{"formula": "(100) orthorhombic GeSi₃ surface", "sg": "Pmmn, no. 59", "case": "7.8-Å-thick slab passivated with hydrogen", "xc": "HSE", "ionization potential [eV]": 5.04}
{"formula": "hexagonal Ni₆CuGe", "sg": "P-6m2, no. 187", "xc": "GGA-PBEsol", "density of states within about 0.4 eV of the Fermi energy [states/eV per atom]": 1.269, "spin polarization near the Fermi level [%]": -28.16, "largest local spin magnetic moment μ_spin [μB]": 0.293}
{"formula": "hexagonal Ni₇Cu₂", "sg": "P-62m, no. 189", "xc": "HSE", "density of states within about 0.2 eV of the Fermi energy [states/eV per atom]": 0.438, "spin polarization near the Fermi level [%]": -49.42, "largest local spin magnetic moment μ_spin [μB]": 0.988}
{"formula": "orthorhombic MnFe₃Co₂", "sg": "Cmmm, no. 65", "xc": "r2SCAN+rVV10", "net magnetization [Bohr magnetons per atom]": 2.47}
{"formula": "tetragonal MoPtNi₂", "sg": "I4/mmm, no. 139", "xc": "GGA-PBEsol", "C13 [GPa]": 220.3, "C33 [GPa]": 330.6, "C44 [GPa]": 155.9, "VRH Poisson's ratio": 0.327, "polycrystalline P-wave velocity [km s⁻¹]": 5.551, "transverse acoustic velocity v_T in polycrystalline form [km s⁻¹]": 2.812}
{"formula": "(001) tetragonal ZrNi₄P₂ surface", "sg": "P4₂/mnm, no. 136", "case": "7.1 Å thick film", "xc": "r²SCAN", "density of states within about 0.2 eV of the Fermi energy [states/eV per atom]": 0.712}
{"formula": "Hf₃TiS₄Se₄", "case": "niobium replacing hafnium (Nb_Hf) (site 2 of 3) in a sheet, sublattice concentration 1/9", "xc": "N12", "remark": "doubtful", "calculated widest DOS gap near the Fermi level E_F [eV]": 0.285}
{"formula": "orthorhombic Pt₄CuAl₃", "sg": "Fmmm, no. 69", "xc": "PET-OMAD-S (machine-learned potential)", "frequency of the lowest Γ-point optical mode (negative values denote imaginary frequencies) [cm-1]": 68.00}
{"formula": "rhombohedral sodium azide", "sg": "R-3m, no. 166", "case": "carbon replacing nitrogen (C_N) (4-fold site), sublattice concentration 1/39", "xc": "r²SCAN", "substitution energy [eV]": 2.81}
{"formula": "Ba3NiO4", "sg": "R-3c", "xc": "WC", "largest local spin magnetic moment μ_spin [μB]": 1.246}
{"formula": "BaBiS2F", "sg": "P4/nmm", "case": "(101) surface, 11.8 Å film", "xc": "r²SCAN", "electron affinity (EA) [eV]": 3.70}
{"formula": "Nb5Bi", "sg": "Cmmm", "case": "(100) surface, 9.2 Å film", "xc": "AM05", "remark": "doubtful: it includes the strain energy of another functional's geometry", "surface energy per unit area [J m⁻²]": 1.94}
{"formula": "monoclinic SrIrCuO₅", "sg": "C2/c, no. 15", "xc": "MACE-MPA-0 (machine-learned potential)", "frequency of the lowest Γ-point optical mode (negative values denote imaginary frequencies) [cm-1]": 49.65}
{"formula": "rhombohedral Y₃Ni₈Ag", "sg": "R3m, no. 160", "case": "scandium replacing yttrium (Sc_Y) (next to 12 Ni and 4 Y), sublattice concentration 1/9", "xc": "BEEF-vdW", "remark": "doubtful: it includes the strain energy of another functional's geometry", "substitution energy [eV]": -0.15}
{"formula": "Sc4RuCu2Zn", "sg": "R-3m", "case": "neutral Cu-on-Ru antisite, 32-atom cell, from the pure elements", "xc": "r2SCAN+rVV10", "formation energy E_f [eV]": 0.82}
{"formula": "(010) monoclinic V₂Se₃ surface", "sg": "P2₁/m, no. 11", "case": "9.8 Å thick film", "xc": "GGA-PBEsol", "density of states within about 0.2 eV of the Fermi energy [states/eV per atom]": 0.631}
{"formula": "NiCuIn4", "sg": "P4/mmm", "case": "(101) surface, 3.6 Å film", "xc": "LDA", "workfunction [eV]": 4.31}
{"formula": "(100) rutile-type silicon(IV) oxide surface", "case": "8.4 Å thick film", "xc": "LDA", "surface energy per unit area [J m⁻²]": 1.64, "observed": "SiO2 (phase not stated): mean surface energy 0.287 J/m² (surface free energy in vacuo)"}
{"formula": "Al2SeSCl2", "sg": "Pm", "xc": "PET-MAD-S 1.6+D3(BJ) (machine-learned potential)", "compression modulus [GPa]": 28}
{"formula": "hexagonal SrHOBr", "sg": "P6₃mc, no. 186", "xc": "WC", "remark": "doubtful: it includes the strain energy of another functional's geometry", "heat of formation [eV/atom]": -2.09}
{"formula": "TiIrZn2", "sg": "F-43m", "xc": "HSE", "remark": "doubtful: it includes the strain energy of another functional's geometry", "heat of formation [eV/atom]": -0.48}
{"formula": "trigonal Sc₃Pd₂NiSn₃", "sg": "P31m, no. 157", "xc": "r²SCAN", "density of states within about 0.4 eV of the Fermi energy [states/eV per atom]": 0.348}
{"formula": "monoclinic Pb₆SnSe₇", "sg": "C2/m, no. 12", "xc": "r²SCAN", "a [Å]": 7.539, "lattice parameter b [Å]": 4.352, "lattice parameter c [Å]": 25.01}
{"formula": "orthorhombic In₄Au₈BiSb₃", "sg": "Fmm2, no. 42", "xc": "PET-OMat-S (machine-learned potential)", "heat of formation [eV/atom]": -0.15}
{"formula": "trigonal Zr₃S₂Se₄", "sg": "P3m1, no. 156", "xc": "MACE-MPA-0+D3(BJ) (machine-learned potential)", "C44 [GPa]": 8.58, "VRH Poisson's ratio": 0.233}
{"formula": "(001) tetragonal VMo₂ surface", "sg": "I4/mmm, no. 139", "case": "18.4 Å thick film", "xc": "LDA", "calculated VBM–CBM gap [eV]": 0.00}
{"formula": "TaCrMo4", "sg": "P2/m", "xc": "GGA-PBEsol", "a [Å]": 4.398, "lattice parameter b [Å]": 4.394, "lattice parameter c [Å]": 5.157, "density ρ [g/cm^3]": 11.35, "average nearest-neighbour interatomic distance [Å]": 2.690, "mean Ta–neighbor distance (8 nearest neighbors) [Å]": 2.696}
{"formula": "tetragonal MnPd₆Al", "sg": "P4/mmm, no. 123", "xc": "r2SCAN+rVV10", "density of states within about 0.4 eV of the Fermi energy [states/eV per atom]": 0.746, "spin polarization near the Fermi level [%]": -4.00, "largest local spin magnetic moment μ_spin [μB]": 4.221}
{"formula": "ilmenite-type LiNbO3", "sg": "R-3", "case": "Sn substituting for Li, 1 in 8", "xc": "LDA", "total spin magnetic moment of the cell [μB]": 0.999, "largest local spin magnetic moment μ_spin [μB]": 0.418}
{"formula": "Fe8Co", "sg": "I4/mmm", "xc": "GGA-PBEsol", "heat of formation [eV/atom]": 0.00}
{"formula": "(001) tetragonal Al₂MoO₆ surface", "sg": "P4₂/mnm, no. 136", "case": "4.3 Å thick film", "xc": "HSE", "ionization potential [eV]": 6.75}
{"formula": "cubic thallium hexafluorogermanate", "sg": "Fm-3m, no. 225", "case": "oxygen replacing fluorine (O_F), sublattice concentration 1/24", "xc": "r²SCAN", "substitution energy [eV]": 3.82}